DFT results

## MgGa2N2 in R-3m
MACE-MPA-0 (machine-learned potential) results
heat of formation: -0.45 eV/atom

## Si2GeSn in Pmm2
DFT (PBEsol) results
volume: 23.8 Å^3/atom

## ordered Mg0.25Zn0.75O in Cm, uniaxially strained by +0.5% along [001]
rigid-ion Morse (force field) results
ΔE vs. the undeformed cell: 0.090 meV per atom
uniaxial normal stress (compression negative): 0.491 GPa

## CdI2-type ZrSe2
optB88-vdW results
volume: 25.8 Å^3/atom

## ThB6 in Pm-3m, under biaxial strain of +1.6% in the (001) plane
r2SCAN meta-GGA results
density: 6.904 g cm⁻³
mean distance to the closest neighbouring atom: 1.842 Å
distance from boron to the closest atom in its first coordination shell: 1.624 Å
longest B–neighbour distance in the first coordination sphere: 1.784 Å
relative change in the (001) interplanar spacing: -0.232 %
observed: unstrained ThB6 (cubic, Pm-3m): density = 6.99 g/cm³

## TaVN2 in P3m1
DFT (PBEsol) results
heat of formation: -0.94 eV/atom

## InGaP2 in P-4m2, on the lattice of InGaAs2
DFT (PBE) results
theoretical E_gap: 0.31 eV
observed: unstrained InGaP2 (phase not stated): band gap = 1.8 eV

## TiWNb5Ru7 in Amm2
PET-OMat-S (machine-learned potential) results
volume: 15.9 Å^3/atom

## CdAs2 in I4122
DFT (PBEsol) results
remark: without LO-TO splitting
highest optical phonon frequency at Γ: 254 cm⁻¹

## Au5PdSn6 in P-3m1
SevenNet-0 (machine-learned potential) results
min. optical phonon freq. at Γ (imag. as negative): 19.07 cm⁻¹

## Ti2SiGe in Pmmm, -3% biaxial strain in the (001) plane
DFT (PBE) results
volume: 15.1 Å^3/atom

## W3Se4Te2 in P3m1
rVV10 results
DOS within ~0.2 eV of E_F: 0.367 states/eV per atom